Calculated properties

According to HSE, SrRh$_4$P$_3$ (strontium rhodium phosphide) (P4/mmm, #123) has a calculated electronic band gap of 0.0 eV.
According to WC, Li$_5$NCl$_2$ (Immm, #71) (at the lattice parameters of Li$_5$NBr$_2$) has a calculated electronic band gap of 2.0 eV.
At the PBEsol+SOC level, intermetallic Ru$_4$PtNi (Cmmm, #65) shows a calculated electronic band gap of 0.0 eV.
At the GGA-PBEsol level, CaCd5 (P6/mmm) (on the lattice of CaAu5) shows a calculated electronic band gap of 0.0 eV.
According to HSE, LuAl$_2$N$_3$ (lutetium aluminum nitride) (Imm2, #44) has a calculated electronic band gap of 3.3 eV.
According to WC, CdBe$_2$S$_2$Se (Imm2, #44) (+1.6% uniaxial deformation along [100]) has a calculated electronic band gap of 1.8 eV.
According to HSEsol, KLi$_2$Sb (potassium lithium antimonide) (Pmmn, #59) has a calculated electronic band gap of 1.5 eV.
At the DFT-LDA level, Pb$_2$SnSTe$_2$ (P3m1, #156) (P = 1.5 GPa) (remark: doubtful: the gap is so narrow that the bands may be crossed or inverted) shows a calculated electronic band gap of 0.1 eV.